DFT results

Within rMGGAC, PtSnMoS6 (P3m1) is found to have a D(E) averaged from about 0.2 eV below to about 0.2 eV above EF of 0.182 states/eV per atom.
Pt3Tl2SeS (R3m) was studied in HSE06, where its D(E) averaged from about 0.2 eV below to about 0.2 eV above EF equals 0.428 states/eV per atom.
platinum monogermanide (P63/mmc) was studied in TPSS, where its D(E) averaged from about 0.2 eV below to about 0.2 eV above EF equals 0.435 states/eV per atom and its average Fermi velocity equals 8.498 10⁵ m/s.
VZnCd2Pb3 (C2/m) was studied in HSE06 (remark: not the ground state), where its D(E) averaged from about 0.2 eV below to about 0.2 eV above EF equals 0.395 states/eV per atom, its near-EF spin polarization equals -4.80 % and its highest spin moment of any atom equals 2.970 μB.
Within WC, germanium-I is found to have a D(E) averaged from about 0.2 eV below to about 0.2 eV above EF of 0.022 states/eV per atom.
Within optPBE-vdW, Co4Ga3Ge (R3) is found to have a D(E) averaged from about 0.2 eV below to about 0.2 eV above EF of 0.804 states/eV per atom, a near-EF spin polarization of -8.64 % and a highest spin moment of any atom of 0.501 μB.
Ca2N2S (C2/c) (at 4 GPa) was studied in MS-PBEl, where its D(E) averaged from about 0.2 eV below to about 0.2 eV above EF equals 0.476 states/eV per atom.
Pd6SbTe2 (I4mm) (at 10 GPa) was studied in HISS, where its D(E) averaged from about 0.2 eV below to about 0.2 eV above EF equals 0.304 states/eV per atom.
Zr2NbMn2 (Immm) was studied in HSE06, where its D(E) averaged from about 0.2 eV below to about 0.2 eV above EF equals 0.615 states/eV per atom, its modulus of rigidity (Hill average) equals 46.24 GPa, its E_VRH equals 126.3 GPa, its ν (Hill average) equals 0.365, its longitudinal sound speed in the polycrystalline material equals 5.382 km s⁻¹ and its shear sound speed (polycrystalline) equals 2.480 km s⁻¹.
TiCo4Al3 (I4/mmm) (at 12 GPa) was studied in AM05, where its D(E) averaged from about 0.2 eV below to about 0.2 eV above EF equals 0.767 states/eV per atom and its highest spin moment of any atom equals 0.011 μB.
Within WC, manganese monoboride (Cmcm) is found to have a D(E) averaged from about 0.2 eV below to about 0.2 eV above EF of 0.663 states/eV per atom, an average Fermi velocity of 2.554 10⁵ m/s, a near-EF spin polarization of 20.79 % and a highest spin moment of any atom of 1.635 μB.
Within LDA, ZrSeTe (P21/m) (at 4 GPa) is found to have a D(E) averaged from about 0.2 eV below to about 0.2 eV above EF of 0.263 states/eV per atom.
Within rSCAN, Hf6CoGa2 (P-62m) (at 16 GPa) is found to have a D(E) averaged from about 0.2 eV below to about 0.2 eV above EF of 0.950 states/eV per atom.
Within r²SCAN, NaLi2CrO4 (I-42m) (at 7.5 GPa) is found to have a D(E) averaged from about 0.2 eV below to about 0.2 eV above EF of 0.315 states/eV per atom, a near-EF spin polarization of 100 % and a highest spin moment of any atom of 1.000 μB.
Within HSE06, TiVCu (Cmmm) is found to have a D(E) averaged from about 0.2 eV below to about 0.2 eV above EF of 0.629 states/eV per atom.
TaRhCo2 (P4/mmm) (-1% biaxial strain in the (100) plane) was studied in LDA, where its D(E) averaged from about 0.2 eV below to about 0.2 eV above EF equals 0.880 states/eV per atom and its average Fermi velocity equals 3.056 10⁵ m/s.
Within MS0, T′-lanthanum copper oxide (I4/mmm) (+0.8% biaxial strain in the (100) plane) is found to have a D(E) averaged from about 0.2 eV below to about 0.2 eV above EF of 0.103 states/eV per atom.
Within LDA (VWN), gamma-titanium monoaluminide (+4.5% shear strain between [110] and [001]) is found to have a D(E) averaged from about 0.2 eV below to about 0.2 eV above EF of 0.942 states/eV per atom and an average Fermi velocity of 3.573 10⁵ m/s.
Mn2IrCo2PdGa2 (P-4m2) (-1.2% biaxial strain in the (001) plane) was studied in r²SCAN, where its D(E) averaged from about 0.2 eV below to about 0.2 eV above EF equals 0.342 states/eV per atom, its near-EF spin polarization equals 24.53 %, its highest spin moment of any atom equals 3.552 μB, its strain energy equals 2.365 meV per atom and its mean in-plane stress σ∥ (positive = tensile) equals -2.058 GPa.
Within LDA, CoAu5 (P4/mmm) is found to have a D(E) averaged from about 0.2 eV below to about 0.2 eV above EF of 0.782 states/eV per atom, a near-EF spin polarization of -67.20 %, a highest spin moment of any atom of 1.698 μB, a MAE (positive for easy axis) of 0.060 meV per atom, a uniaxial magnetocrystalline anisotropy constant Ku (positive for easy axis) of 0.598 MJ/m³ and an orbital contribution to the magnetic moment of the most magnetic element of 0.069 μB.
ZrPtSe3Te (Cm) (at 0.5 GPa) was studied in HSE06+D3(BJ), where its D(E) averaged from about 0.2 eV below to about 0.2 eV above EF equals 0.081 states/eV per atom.
Within rev-vdW-DF2, PdO2F5 (P1) (+2.4% uniaxial strain along [001]) is found to have a D(E) averaged from about 0.2 eV below to about 0.2 eV above EF of 0.752 states/eV per atom, a strain energy of 0.530 meV per atom and a uniaxial normal stress (compression negative) of 0.510 GPa.
TiFe4In (F-43m) (+0.8% biaxial strain in the (111) plane) was studied in OFR2 (remark: doubtful), where its D(E) averaged from about 0.2 eV below to about 0.2 eV above EF equals 0.625 states/eV per atom, its near-EF spin polarization equals 10.98 % and its highest spin moment of any atom equals 1.900 μB.
Nb3Ir (Pm-3n) (+2.4% biaxial strain in the (111) plane) was studied in rMS-RPBEl, where its D(E) averaged from about 0.2 eV below to about 0.2 eV above EF equals 0.654 states/eV per atom, its strain energy equals 18.91 meV per atom and its mean in-plane stress σ∥ (positive = tensile) equals 7.526 GPa.